With r2SCAN+rVV10 shifted to the HSE06 gap, we obtain for monoclinic BaLaGaS4 [P2_1/m] a refractive index at 589 nm (along b) of 2.42, a refractive index at 589 nm (at 53° from a) of 2.43 and a refractive index at 589 nm (at 35° from c) of 2.48.
With r2SCAN+rVV10 shifted to the HSE06 gap, we obtain for rhombohedral Rb2ZnU3S8 [R3m] a refractive index at 589 nm (across c) of 3.07 and a refractive index at 589 nm (along c) of 1.96.
Calculations on Li2MgH4 [Pbam] with r2SCAN shifted to the HSE06 gap yield a refractive index at 589 nm (along a) of 1.83, a refractive index at 589 nm (along b) of 1.88 and a refractive index at 589 nm (along c) of 1.87.
With r2SCAN shifted to the HSE06 gap, we obtain for monoclinic K4U3O8(AsO4)2 [P2_1/c] a refractive index at 589 nm (along b) of 1.81, a refractive index at 589 nm (nearly perpendicular to the ab plane) of 1.83 and a refractive index at 589 nm (at 4° from a) of 1.85.
Calculations on rhombohedral Y3RuO6 [R-3] with r2SCAN shifted to the HSE06 gap yield a refractive index at 589 nm (across c) of 2.29 and a refractive index at 589 nm (along c) of 2.14.
With r2SCAN+U shifted to the HSE06 gap, we obtain for Ca2CrSbO6 [P21/m] a refractive index at 589 nm (at 34° from a) of 2.01, a refractive index at 589 nm (at 34° from c) of 2.01 and a refractive index at 589 nm (along b) of 2.03.
Calculations on orthorhombic Sr3PuN4 [Fmm2] with r2SCAN shifted to the HSE06 gap yield a refractive index at 589 nm (along a) of 2.64, a refractive index at 589 nm (along b) of 2.92 and a refractive index at 589 nm (along c) of 2.97.
With r2SCAN shifted to the HSE06 gap, we obtain for Li3PrP2 [P-3m1] a refractive index at 589 nm (across c) of 3.77 and a refractive index at 589 nm (along c) of 3.99.
With r2SCAN shifted to the HSE06 gap, we obtain for tetragonal LaAcPa2O8 [I-4m2] a refractive index at 589 nm (across c) of 2.21 and a refractive index at 589 nm (along c) of 2.23.
With r2SCAN+rVV10 shifted to the HSE06 gap, we obtain for SmHoNCl3 [C2/m] a refractive index at 589 nm (at 24° from a) of 2.00, a refractive index at 589 nm (at 52° from c) of 2.08 and a refractive index at 589 nm (along b) of 2.08.
With r2SCAN+U+rVV10 shifted to the HSE06 gap, we obtain for tetragonal TlAgCoCl4 [I-4] a refractive index at 589 nm (across c) of 1.92 and a refractive index at 589 nm (along c) of 1.81.
With r2SCAN+rVV10 shifted to the HSE06 gap, we obtain for BaGeP2 [C2/c] a refractive index at 589 nm (along c) of 3.42, a refractive index at 589 nm (along b) of 3.47 and a refractive index at 589 nm (perpendicular to the bc plane) of 3.47.
With r2SCAN shifted to the HSE06 gap, we obtain for Rb2YBiO4 [P2/m] a refractive index at 589 nm (perpendicular to the ab plane) of 2.04, a refractive index at 589 nm (along b) of 2.15 and a refractive index at 589 nm (along a) of 2.18.
Calculations on orthorhombic BaAl2Se4 [Cccm] with r2SCAN+rVV10 shifted to the HSE06 gap yield a refractive index at 589 nm (along a) of 2.35, a refractive index at 589 nm (along b) of 2.27 and a refractive index at 589 nm (along c) of 2.28.
Calculations on Sr3Al2P4 [Pnnm] with r2SCAN+rVV10 shifted to the HSE06 gap yield a refractive index at 589 nm (along a) of 3.03, a refractive index at 589 nm (along b) of 3.03 and a refractive index at 589 nm (along c) of 3.04.
With r2SCAN+rVV10 shifted to the HSE06 gap, we obtain for orthorhombic Cs3RhO3 [Cmcm] a refractive index at 589 nm (along a) of 2.06, a refractive index at 589 nm (along b) of 2.02 and a refractive index at 589 nm (along c) of 1.91.
Calculations on tetragonal Tl2BiCuCl6 [I4mm] with r2SCAN shifted to the HSE06 gap + spin-orbit coupling yield a refractive index at 589 nm (across c) of 3.07 and a refractive index at 589 nm (along c) of 3.04.
Calculations on trigonal CaGeWO6 [P-31c] with r2SCAN shifted to the HSE06 gap yield a refractive index at 589 nm (across c) of 2.13 and a refractive index at 589 nm (along c) of 1.99.
With r2SCAN+U shifted to the HSE06 gap, we obtain for orthorhombic NiCoFeO4 [Imma] a refractive index at 589 nm (along a) of 2.61, a refractive index at 589 nm (along b) of 2.43 and a refractive index at 589 nm (along c) of 2.53.
Calculations on tetragonal Ce2CdN2Te2 [P4_2/nmc] with r2SCAN shifted to the HSE06 gap yield a refractive index at 589 nm (across c) of 3.90 and a refractive index at 589 nm (along c) of 3.92.
Calculations on (NH4)2C4N12 [C2/m] with r2SCAN+rVV10 shifted to the HSE06 gap yield a refractive index at 589 nm (at 58° from c) of 1.50, a refractive index at 589 nm (along b) of 1.83 and a refractive index at 589 nm (at 18° from a) of 2.12.
With r2SCAN+U shifted to the HSE06 gap, we obtain for triclinic ZnNi3B4O10 [P1] a refractive index at 589 nm (at 32° from a) of 1.75, a refractive index at 589 nm (at 41° from b) of 1.81 and a refractive index at 589 nm (at 48° from c) of 1.84.
Calculations on monoclinic C12H17NO7 [C2] with r2SCAN+rVV10 shifted to the HSE06 gap yield a refractive index at 589 nm (along b) of 1.53, a refractive index at 589 nm (at 17° from c) of 1.57 and a refractive index at 589 nm (at 48° from a) of 1.59.
With r2SCAN+rVV10 shifted to the HSE06 gap, we obtain for trigonal CsLiTcBr6 [P312] a refractive index at 589 nm (across c) of 2.06 and a refractive index at 589 nm (along c) of 2.00.